DFT results

Crystal  Case  Functional  Remark  Arrhenius activation energy for product desorption into the gas phase at 250 °C [eV]  Base-10 logarithm of the product desorption rate constant in s⁻¹ at 250 °C
amorphous HfO2 with 6.7 OH per nm²  reaction OH* + CF3COOH → O2CCF3* + H2O, 1.19 nm² cell, gas at 10 Pa  transition-state theory on HSE06-D3(BJ)//r2SCAN+rVV10  not checked against measurements; an upper limit; one patch of a glass that a learned potential made; with estimated vibrations  0.59  10.1
amorphous SiO2 with 4.1 OH per nm²  reaction Ru(tmm)(CO)3 → Ru(tmm)(CO)2* + CO (Ru(tmm)(CO)3 = tricarbonyl(trimethylenemethane)ruthenium) at a full inhibitor layer of HCOOH (bound by HCOOH + OH* → CHO2* + H2O; 4.1 per nm²), 1.45 nm² cell, gas at 10 Pa  transition-state theory on HSE06-D3(BJ)//r2SCAN+rVV10  not checked against measurements; one patch of a glass that a learned potential made; the separated products may be too high; the slab has a lower form; with estimated vibrations  0.26  12.6